AlIn2N4Sc in Amm2, orthorhombic, substitutional Cd impurity at the Sc site, substitution level 1/4 by MS-B86bl (remark: doubtful: it includes the strain energy of another functional's geometry) → substitution energy 5.8 eV
ClCs2I5Nb in I4mm, tetragonal, substitutional K impurity at the Cs site, dopant: K, 25% by r²SCAN → density of states within about 0.4 eV of the Fermi level 0.772 states/eV per atom
CsMgKTe2 in C2/m by GGA-PBEsol (remark: doubtful) → hole mass (harmonic mean over directions) 1.105 m_e
As5Ga2In5P2 in Cm, monoclinic by HSE → theoretical widest gap near the Fermi level 0.442 eV, theoretical gap between filled and empty levels 0.442 eV